DFT results

| crystal | space group | system | theory | substitution energy E_sub [eV] |
|---|---|---|---|---|
| HfSiS | P4/nmm | titanium incorporated on the hafnium sublattice, under -1% of biaxial strain in the (001) plane, 1 in 8 | PET-OMat-S (machine-learned potential) | 0.5 |
| SrGaAl2As | P3m1 | Si substituting for Ga, 1 in 6 | SevenNet-0 (machine-learned potential) | -0.1 |